First-principles data

Within LAK, Ge$_2$SbGaSe$_5$ (P3m1) (remark: doubtful: it includes the strain energy of another functional's geometry) is found to have a formation energy of -0.2 eV per atom.

WPt (P4/mmm) was studied in PBEsol, where its formation energy equals -0.2 eV per atom.

Within PBEsol, Pb2HfSnO6 (Pmm2) is found to have a formation energy of -2.1 eV per atom.

Within PBE, CoAgC$_2$ (Amm2) is found to have a formation energy of 1.0 eV per atom.

ScAgBr$_4$ (P2/m) was studied in r2SCAN+rVV10, where its formation energy equals -1.6 eV per atom.

Within PBE, PtCu3Al8 (C2) is found to have a formation energy of -0.3 eV per atom.

InGa (C2/m) was studied in PBE, where its formation energy equals 0.0 eV per atom.

ScGaN2 (P3m1) was studied in PBEsol (remark: doubtful: it includes the strain energy of another functional's geometry), where its formation energy equals -1.1 eV per atom.

Within LDA, Sr$_2$ZrSnO$_6$ (P4/mmm) (remark: doubtful: it includes the strain energy of another functional's geometry) is found to have a formation energy of -3.2 eV per atom.

Within PET-OMat-S (machine-learned potential), WCr$_2$N$_3$ (P$\bar{6}$m2) is found to have a formation energy of -0.5 eV per atom.

Within PBEsol, Na3Ag2F5 (R-3m) is found to have a formation energy of -2.0 eV per atom.

Within PBE, ZrMoTe$_4$ (P$\bar{6}$m2) (remark: doubtful: it includes the strain energy of another functional's geometry) is found to have a formation energy of -0.5 eV per atom.